Simulation summary

## Ni$_4$Fe$_3$Pt (I4/mmm)
EAM (force field) results
B$_0$: 174 GPa

## MgNi2O4 (I41/a), In substituting for Mg, 1 in 4
GGA-PBE results
unit-cell parameter a: 5.963 Å
c-axis lattice parameter: 8.254 Å
mean dopant–neighbour distance over the 4 closest atoms: 2.074 Å
relative variation of the volume per atom: 2.686 %

## ε-dititanium nitride(001) slab (P4$_2$/mnm), 7.5 Å thick film
GGA-PBE results
work function Φ: 2.89 eV

## TiC (P63/mmc), (0001) surface, 12.9 Å film
PET-OMAD-S (machine-learned potential) results
surface energy per unit area: 1.92 J/m^2
experiment: TiC (Fm-3m): mean surface energy 1.19 J/m² (polycrystal)

## cementite (iron carbide), (100) face, 5.0 Å thick film
GGA-PBE results
work function Φ: 3.92 eV

## Mn3Fe3Co2 (P-4m2)
MEAM (force field) results
B$_0$: 170 GPa

## In$_3$AlGa$_2$S$_3$Se$_3$, Te-for-Se substitution in a sheet, on 1 of 9 sublattice sites
GGA-PBEsol results
theoretical widest gap in the density of states around E$_F$: 1.142 eV
theoretical E$_{gap}$ (HOMO-LUMO): 1.142 eV

## ordered Sn$_{0.25}$Ge$_{0.25}$Si$_{0.5}$O$_2$ (P1)
SCAN results
m$_e$*: 0.67 mₑ

## ordered In$_{0.5}$Al$_{0.5}$As$_{0.5}$Sb$_{0.5}$ (P3m1), neutral In vacancy defect (next to 4 As), pure-element reservoirs, 36-atom supercell
DFT-LDA results
remark: doubtful: it includes the strain energy of another functional's geometry
defect formation enthalpy ΔH$_f$: 3.35 eV

## CdI2-type platinum dioxide, two-dimensional (2D) nanosheet, 1-layer
HSE06@PBE results
CBM depth below vacuum: 4.95 eV

## Ni$_3$Sn$_2$Sb$_2$(110) slab (C2/m), 11.3 Å thick film
DFT-LDA results
theoretical band-gap energy: 0.00 eV

## GeSb (Fm-3m), (001) surface, 11.4 Å film
GGA-PBEsol results
mean distance to the closest neighbouring atom: 2.739 Å
film thickness t from the outermost nuclear positions: 9.480 Å
minimum interatomic distance: 2.738 Å

## BiGaO$_3$ (R3c)
GGA-PBE results
theoretical band-gap energy: 2.95 eV

## ordered Hf$_{0.5}$Ti$_{0.5}$C (R-3m), Ta-for-Ti substitution, on 1 of 7 sublattice sites
DFT-LDA results
substitution energy: -0.18 eV

## Sc4SeTe2S3, sheet
DFT-LDA results
remark: doubtful: it includes the strain energy of another functional's geometry
enthalpy of formation: -1.54 eV/atom

## PbSnS$_2$ (Pmc2$_1$)
HSE06@PBE results
theoretical smallest direct gap: 1.657 eV